Computed values

hydroxylated monoclinic HfO2(-111) slab with a terminal OH density of 2.3 nm⁻² and a bridging OH density of 2.3 nm⁻², reaction Ru(tmm)(CO)3 → Ru(tmm)(CO)2* + CO (Ru(tmm)(CO)3 = tricarbonyl(trimethylenemethane)ruthenium) at a full inhibitor layer of (dimethylamino)trimethylsilane (bound by SiMe3(NMe2) + H* → SiC3H9* + C2H7N; 3.1 per nm²), less one molecule per cell,, 1.31 nm² cell, gas at 10 Pa by transition-state theory on rev-vdW-DF2//r2SCAN+rVV10 (remark: not checked against measurements; the reference layer relaxed to a lower form; with estimated vibrations) → log10(k/s⁻¹) from the adsorbed state at 250 °C -9.3
clean W(110), reaction [C4H9S]* + SiH2(NEt2)2 → NEt2* + [C4H9S]SiH2(NEt2) (SiH2(NEt2)2 = bis(diethylamino)silane) at a full inhibitor layer of butanethiol (bound by BuSH → C4H9S* + ½ H2; 6.1 per nm²), less one molecule per cell,, 1.48 nm² cell, gas at 10 Pa by transition-state theory on rev-vdW-DF2//r2SCAN+rVV10 (remark: not checked against measurements; from a constrained structure, not a true saddle; the reference layer relaxed to a lower form; with estimated vibrations) → log10(k/s⁻¹) from the adsorbed state at 250 °C -32.3
amorphous SiO2 with 4.1 OH per 100 Å² of surface, reaction O-[C10H23Si]* + MoO2Cl2 → O-MoOCl2(O[C10H23Si])* at a full inhibitor layer of (dimethylamino)dimethyl(octyl)silane (bound by SiMe2(nOct)(NMe2) + H* → SiC10H23* + C2H7N; 2.8 per nm²), less one molecule per cell,, 1.45 nm² cell, gas at 10 Pa by transition-state theory on rev-vdW-DF2//r2SCAN+rVV10 (remark: not checked against measurements; one patch of a glass that a learned potential made; the reference layer relaxed to a lower form; the slab has a lower form; with estimated vibrations) → log10(k/s⁻¹) from the adsorbed state at 400 °C -0.2